Task: estimate the PET-MAD-S 1.6 (machine-learned potential) result for ordered Hf₀.₅Zr₀.₅TaSi (space group I4mm).
Answer: softest optical mode frequency at q = 0 (negative if unstable) 104.0 cm^-1

Q: What does r²SCAN give for AuAgK₂Cs₂Sb₂ (space group P1̄)?
A: The volume is 38 A^3/atom.